Simulation summary

According to DD-PBE0 on HSE06 geometries, mercury replacing silicon in zinc-blende Si0.5Ge0.5 (an ordered alloy, charge -1, spin 1/2, about Cs symmetry, nucleus: Ge with 4 Si at 2.39 to 2.40 Å, 3.82 Å from the atom with the most spin) (remark: sensitive to the k-mesh; the isotropic part lacks core polarization) has an isotropic ⁷³Ge hyperfine coupling a of -6.15 MHz and an axial ⁷³Ge hyperfine coupling b (A∥ = a + 2b) of -1.76 MHz. At the DD-PBE0 on HSE06 geometries level, Bi on Ge's site next to a vacancy of Ge in diamond-cubic Ge [Fd-3m] (at the measured lattice, charge 0, spin 1/2, about Cs symmetry, nucleus: Ge with 3 Ge at 2.47 to 2.50 Å, with the most spin, mean of 2 alike) (remark: probably depends on the cell's size; sensitive to the k-mesh; rough, as it's sensitive to the k-mesh; the isotropic part lacks core polarization) shows an isotropic ⁷³Ge hyperfine coupling a of -80.0 MHz and an axial ⁷³Ge hyperfine coupling b (A∥ = a + 2b) of -6.45 MHz. At the HSE06 level, Cu on Ge's site in rutile GeO2 [P42/mnm] (charge -2, spin 1/2, about C2h symmetry, nucleus: Ge with 6 O at 1.79 to 1.93 Å, 3.44 Å from the atom with the most spin, mean of 4 alike) (remark: the isotropic part lacks core polarization) shows an isotropic ⁷³Ge hyperfine coupling a of 0.93 MHz and an axial ⁷³Ge hyperfine coupling b (A∥ = a + 2b) of -0.06 MHz.